Calculated properties

PBEsol+D3(BJ) predicts that Zn substituting for Al in Al2CS (P-4m2) (1 in 16) (remark: doubtful: it includes the strain energy of another functional's geometry) has a ΔE_sub of 2.4 eV.

HSE gives substitutional In on the Nb site (7-fold site) in Nb₃B₄ (C2/m, #12) (sublattice concentration 1/15) a ΔE_sub of 4.3 eV.

HSE predicts that Cd substituting for Ga (site 1 of 3) in GaAlAs2 (P3m1) (1 in 12) (remark: doubtful: it includes the strain energy of another functional's geometry) has a ΔE_sub of 1.5 eV.

PET-OMat-S (machine-learned potential) gives substitutional Rh on the Fe site (next to 4 Fe and 4 Ge) in inverse Heusler Fe₂CoGe (sublattice concentration 1/16) a ΔE_sub of -0.2 eV.

GGA-PBEsol predicts that substitutional Ga on the Ge site in CuTiGe (I4/mmm, #139) (sublattice concentration 1/18) has a ΔE_sub of 0.6 eV.

rVV10 predicts that substitutional Hf on the Bi site (3-fold site) in Bi₂TeO₅ (Aem2, #39) (sublattice concentration 1/8) has a ΔE_sub of -4.8 eV.

GGA-PBEsol gives substitutional Nb on the Hf site in NaLaHf₂O₆ (Imm2, #44) (sublattice concentration 1/8) a ΔE_sub of 3.0 eV.

LDA gives substitutional Pt on the Al site (next to 1 C and 3 N) in Al₆C₃N₂ (R3̄m, #166) (sublattice concentration 1/24) (remark: doubtful: it includes the strain energy of another functional's geometry) a ΔE_sub of 5.6 eV.